DFT results

According to DFT (r2SCAN), Zn3SeS2 in Imm2 has a bulk modulus of 74 GPa. At the r²SCAN+U level, LaNiO2(O2) in P-1 shows a bulk modulus of 111 GPa. According to Boltzmann equation in PET-MAD, on a structure that the potential relaxed and DFT didn't, CsCuHgSiTe4 in P3_1 (temperature: 300) has a share of the lattice thermal conductivity that is tunnelling between modes at 300 K by the Boltzmann equation in a learned potential of 42.32 %, a share of the heat-carrying phonons' scattering that is by four-phonon collisions at 300 K by the Boltzmann equation in a learned potential of 14.9 %, a free path beyond which half of the heat is carried at 300 K by the Boltzmann equation in a learned potential of 17.8 nm, a lattice thermal conductivity along a at 300 K by the Boltzmann equation in a learned potential of 0.33 W/(m K), a lattice thermal conductivity along b at 300 K by the Boltzmann equation in a learned potential of 0.33 W/(m K) and a lattice thermal conductivity along c at 300 K by the Boltzmann equation in a learned potential of 0.39 W/(m K). According to DFT (r2SCAN), Mg2ZnN2(10-12) in P6_3/mmc has a surface energy of 1.58 J/m². According to r²SCAN+U, GdBiTi2O7 in P2_1 has a formation energy of -3.03 eV per atom. As measured, HfN (Fm-3m) has a formation enthalpy of -369.3 kJ/mol (298 K). At the DFT (PBEsol) level, HfN in P63/mmc shows a formation energy of -1.87 eV per atom. According to r²SCAN, static, by perturbation theory, K2Ge2TaNbO10 in Pna21 has a powder's static d of 1.93 pm/V and a largest static d for like polarisations of 3.71 pm/V. According to DFT (r2SCAN), Tb4HfAl15 in R-3m has a formation energy of -0.44 eV per atom.